Simulation summary

* MgO₂Pb, 2D sheet, -3% in-plane biaxial strain: RPBE (remark: doubtful) EA 1.33 eV
* MoWSe4, sheet: GGA-PBE EA 3.80 eV
* CaHgCl4, sheet: PBE+D3(BJ) EA 5.01 eV
* SSeTi, 2D sheet: GGA-PBEsol (remark: doubtful) EA 5.81 eV
* NaBiCl4, sheet, +4% biaxial strain in its plane: GGA-PBEsol EA 4.85 eV
* GaTe, 2D sheet: PBE+D3(BJ) EA 3.82 eV
* CaMg2Br6, sheet: GGA-PBEsol EA 2.79 eV
* OPb, 2D sheet: r2SCAN meta-GGA EA 1.82 eV
* SSe₅W₃, 2D sheet, +1% in-plane biaxial strain: revPBE (remark: doubtful) EA 3.61 eV
* GeSb2Se2Te2, sheet: GGA-PBE (remark: doubtful) EA 4.96 eV
* GeSe, 2D sheet: vdW-DF-C09 EA 3.46 eV
* MnPS₃, 2D sheet: GGA-PBE (remark: not the ground state) EA 5.17 eV
* GaI₃, 2D sheet, cell parameters taken from InI₃: DFT-LDA EA 4.90 eV
* Ge2SSe, sheet: PBE0@PBE EA 2.81 eV
* Ba₃O₄Sn, 2D sheet, ε = +2% along the shortest lattice translation, zero transverse strain: HSE06@PBE (remark: doubtful) EA 2.89 eV
* WS2, sheet, +3% biaxial strain in its plane: HSE06@PBE EA 4.10 eV
* GaInSe₂, 2D sheet, cell parameters taken from InGaS₂: GGA-PBE (remark: doubtful) EA 3.29 eV
* Br₄CdZn, 2D sheet, cell parameters taken from CdZnCl₄: PBEsol+D3(BJ) EA 3.02 eV
* Ge₃O₉Sb₂, 2D sheet, uniaxial strain of +0.5% in the sheet plane, transverse to the shortest primitive vector: PBE0@PBE EA 1.42 eV
* I₂SSb₂Se, 2D sheet: PBE+D3(BJ) EA 4.34 eV
* SSbScTe₂, 2D sheet: r2SCAN meta-GGA (remark: doubtful) EA 4.17 eV
* PbSe, 2D sheet, -1% in-plane biaxial strain: LAK EA 2.55 eV
* CdO₆Pb₅, 2D sheet, uniaxial strain of +0.5% in the sheet plane, transverse to the shortest primitive vector: revPBE EA 1.81 eV
* PbMnCl2I2, sheet, +4.8% biaxial strain in its plane: HSE03 EA 3.38 eV
* CrSnTe₃, 2D sheet: DFT-LDA EA 4.90 eV
* SSe₃W₂, 2D sheet: HSE06@PBE EA 3.30 eV
* Bi₂MgSe₄, 2D sheet: r2SCAN meta-GGA EA 4.18 eV
* GeSb₂Se₄, 2D sheet: rev-vdW-DF2 (remark: doubtful) EA 4.97 eV
* FK, 2D sheet: GGA-PBEsol EA 0.75 eV
* GaSb₃Se₄Te₂, 2D sheet, -0.5% in-plane biaxial strain: GGA-PBE (remark: doubtful) EA 4.61 eV
* AsB, 2D sheet: RPBE EA 3.97 eV
* Sc₂SeTe₂, 2D sheet, εyy = +2.4%, other strain components zero, y in-plane and ⊥ shortest lattice vector: GGA-PBEsol EA 4.75 eV